{"formula": "AlH2(N(CH3)2)(a) → AlH2(a) + N(CH3)2(a) on mixed Al/Co-terminated CoAl (110)", "xc": "rev-vdW-DF2", "remark": "this method puts whole depositions too far uphill", "ΔE_rxn (species adsorbed separately) [eV]": 0.71}
{"formula": "LuAu2In", "sg": "Fm-3m", "case": "r2SCAN structure", "xc": "r2SCAN with spin–orbit coupling + Boltzmann transport with a constant mean free path", "remark": "the same calculation in r2SCAN missed its lab check; the mean Hall coefficient's sign depends on the scattering that is assumed", "ordinary Hall coefficient R0 in the weak-field limit at 295 K (negative for electron-like carriers) [×10⁻¹⁰ m³/C]": -0.746}
{"formula": "wurtzite-structure AlN", "case": "(0001) epitaxial film, in-plane biaxial strain 0%", "xc": "DFT (r2SCAN)", "remark": "the same calculation in HSE06 missed its lab check", "calculated energy gap [eV]": 4.91}
{"formula": "amorphous SiO2 with 4.1 OH per nm²", "case": "reaction O-H* + Zr(NMe2)4 → O-Zr(NMe2)3* + HNMe2 (Zr(NMe2)4 = tetrakis(dimethylamido)zirconium) at a full inhibitor layer of acetic acid (bound by AcOH + OH* → C2H3O2* + H2O; 3.4 per nm²), less one molecule per cell,, 1.45 nm² cell", "xc": "r2SCAN+rVV10", "remark": "not checked against measurements; from a constrained structure, not a true saddle; one patch of a glass that a learned potential made; the slab has a lower form", "TS energy relative to separated reactants [eV]": -0.94, "surface reaction barrier starting from the adsorbed state [eV]": 0.07}
{"formula": "low-density amorphous InGaZnO4 (5.24 g/cm³)", "case": "Ga atom (bonded to 4 O at 1.81 to 1.88 Å), defect-free quenched configuration #8", "xc": "DFT (r2SCAN)", "remark": "such values missed their lab check; a learned potential made the glass", "⁷¹Ga quadrupole coupling constant (C_Q) [MHz]": 16.1, "quadrupolar asymmetry": 0.40}
{"formula": "pristine (010) facet of Pnma NiSi (smallest lattice constant b)", "case": "O atom (bonded to O, and to Si of the surface; one of 2 alike) of intact adsorbed O2, adsorbate coverage of 0.89 per nm²", "xc": "RPBE ΔSCF on r2SCAN+rVV10 geometries", "remark": "not checked against measurements; the thin slab distorts; the surface is metastable, as it has a lower form; at best metastable, as a reacted form is lower", "O 1s chemical shift from oxygen bonded to 2 H in the free H2O molecule, vacuum-referenced by adding the adsorbate-free surface's work function [eV]": -4.54}
{"formula": "the gas-phase dissociative ionization e⁻ + ZnHEt → ZnEt + H⁺ + 2 e⁻", "xc": "B2GP-PLYP-D3(BJ)//ωB97X-D3(BJ)", "remark": "not checked against measurements", "thermochemical threshold Eth(0 K) [eV]": 16.78}
{"formula": "reaction Ru(hfac)2(CO)2* → Ru(CF3C(O)CC(CF3)O)(hfac)(CO)2* + H* on Ru(0001)", "case": "hfac: hexafluoroacetylacetonate", "xc": "harmonic transition-state theory on optB88-vdW//rev-vdW-DF2", "remark": "the same calculation in rev-vdW-DF2 missed its lab check on barriers", "log10 of the forward rate constant in s⁻¹ at 200 °C": 1.5, "log10 of the forward rate constant in s⁻¹ at 300 °C": 3.6, "log10 of the forward rate constant in s⁻¹ at 400 °C": 5.1, "log10 of the reverse rate coefficient in s⁻¹ per surface site at 300 °C, for unit coverages of the reacting species": -5.5, "log10 γ at 300 °C, γ = reaction probability per gas-surface collision": 0.0}
{"formula": "alpha-AlF3", "sg": "R-3c", "case": "Cd on Al's site", "xc": "hybrid DFT (HSE06)", "remark": "this charge state isn't settled", "shortest Cd–F bond length, q = +1 [angstrom]": 2.02, "cadmium displacement from the lattice site in the +1 charge state [angstrom]": 0.00, "shortest Cd–F bond length, q = 0 [angstrom]": 2.02, "cadmium displacement from the lattice site in the 0 charge state [angstrom]": 0.01, "shortest Cd–F bond length, q = -1 [angstrom]": 2.12, "cadmium displacement from the lattice site in the -1 charge state [angstrom]": 0.00}
{"formula": "bare cubic TaN(100), distorted", "case": "in the lower form that is left once adsorbed CO is removed", "xc": "r2SCAN+rVV10", "remark": "the thin slab distorts; the surface is metastable, as it has a lower form", "work function φ [eV]": 4.12}
{"formula": "amorphous In-Ga-Zn oxide (In:Ga:Zn = 4:2:3)", "case": "In atom (bonded to 5 O; 3.66 Å from the defect) at interstitial H (charge +1; as a hydroxyl; nearest metals Ga at 2.4 Å, In at 2.7 Å, Ga at 2.8 Å, In at 2.8 Å and In at 2.8 Å)", "xc": "LAK on r2SCAN geometries", "remark": "such values missed their lab check, which had only other elements; a learned potential made the glass", "¹¹⁵In quadrupole coupling C_Q (eQV_zz/h) [MHz]": 102}
{"formula": "an intermediate of the gas-phase ligand exchange Al(N(CH3)2)3 + BH3 → AlH(N(CH3)2)2 + BH2N(CH3)2", "case": "singlet, with both the old and the new bonds", "xc": "ωB97M-V//ωB97X-D3(BJ)", "remark": "not checked against measurements", "H_rel (298 K, separated reactants as zero) [kJ/mol]": -179.8}
{"formula": "diamond-cubic Ge", "sg": "Fd-3m", "case": "Si on Ge's site next to interstitial H, at the measured lattice, charge -1, C3v symmetry, atom: the defect's Si, with 1 H and 4 Ge as neighbours", "xc": "DFT (r2SCAN)", "remark": "the cell may be too small", "Einstein frequency along the stiffest axis (all other atoms fixed) [cm-1]": 384, "ν̃_E (intermediate-stiffness axis, all other atoms fixed) [cm-1]": 384, "Einstein-oscillator wavenumber ν̃_E for one atom vibrating along its axis of smallest force constant in an otherwise rigid lattice [cm-1]": 325}
{"formula": "the gas-phase reaction BH3 + H2O → BH2(OH) + H2", "xc": "ωB97M-V//PBE0-D3(BJ)", "remark": "not checked against measurements; the barrier from the reactants' complex may be much higher", "single-step enthalpy of the transition state relative to separated reactants at 298 K [kJ/mol]": 35.1, "apparent Gibbs free energy barrier of the single step at 298 K and 1 bar, relative to infinitely separated reactants [kJ/mol]": 74, "apparent Gibbs free energy barrier of the single step at 500 K and 1 bar, relative to infinitely separated reactants [kJ/mol]": 101, "apparent Gibbs free energy barrier of the single step at 700 K and 1 bar, relative to infinitely separated reactants [kJ/mol]": 129}
{"formula": "hydroxylated monoclinic HfO2(-111), with 2.3 terminal OH and 2.3 bridging OH per nm²", "case": "surface O atom (bonded to 3 Hf, and to Zr of the adsorbate; 1.5 Å below the adsorbate-free surface's top heavy atom) beside the adsorbed product of the step O-H* + ZrCl4 → O-ZrCl3* + HCl, coverage 0.76 per nm²", "xc": "HSE06 ΔSCF on r2SCAN+rVV10 geometries", "remark": "its lab check passed, but had no case like this; the product may have lower forms", "O 1s core-level binding energy (CLBE, from the surface's pre-adsorption vacuum level, aligned to one measured peak) [eV]": 535.12, "O 1s core-level shift with respect to the substrate line [eV]": -0.07}
{"formula": "m-ZrO2(-111) hydroxylated with 4.5 bridging OH nm⁻²", "case": "reaction O-H* + Hf(NMe2)4 → O-Hf(NMe2)3* + HNMe2 (Hf(NMe2)4 = tetrakis(dimethylamido)hafnium) at a full inhibitor layer of (dimethylamino)trimethylsilane (bound by SiMe3(NMe2) + H* → SiC3H9* + C2H7N; 3.0 per nm²), 1.33 nm² surface unit cell, gas-phase pressure of 10 Pa", "xc": "transition-state theory on r2SCAN+rVV10", "remark": "not checked against measurements; from a constrained structure, not a true saddle; the final products' energy is unknown; with estimated vibrations", "log₁₀ of the net reaction rate per surface site (s⁻¹) at 150 °C, side reactions ignored": -46.1, "log₁₀ of the net reaction rate per surface site (s⁻¹) at 250 °C, side reactions ignored": -38.8, "log₁₀ of the net reaction rate per surface site (s⁻¹) at 350 °C, side reactions ignored": -33.9}